DFT results

optB88-vdW gives the (100) surface of Hf4Se (I-42d) (12.4 Å film) a density of states within about 0.2 eV of the Fermi level of 0.766 states/eV per atom.